Crystal, Space group, Case, Theory, Average electron effective mass [mₑ]
ZnTiBr6, R-3, -, MS-B86bl, 1.26
dimagnesium diphosphate, P21/c, on the lattice of Fe2P2O7, MS1, 0.46
Ac2SeTeH2, P-3m1, -, DFT (r2SCAN), 0.32
Cs2SrCdSb2, P-4m2, -, DFT (r2SCAN), 0.16